First-principles data

1. diamond cubic elemental silicon [Fd-3m, cubic], substitutional Zn dopant, charge -1, spin 1/2, about Cs symmetry, nucleus: Si with 4 Si at 2.35 to 2.36 Å, 3.8 Å from the atom with the most spin: r²SCAN on HSE06 geometries (remark: the isotropic part lacks core polarization) ²⁹Si a_iso -16.4 MHz, ²⁹Si anisotropic HFCC A_aniso (A∥ = A_iso + 2A_aniso) -4.28 MHz
2. low-density amorphous InGaZnO4 (5.24 g/cm³), O atom (bonded to 1 In, 1 Ga and 1 Zn at 1.84 to 2.13 Å), quenched sample no. 4, free of defects: LAK on r²SCAN geometries (remark: such values missed their lab check; a learned potential made the glass) nuclear quadrupole coupling constant C_Q of ¹⁷O 3.85 MHz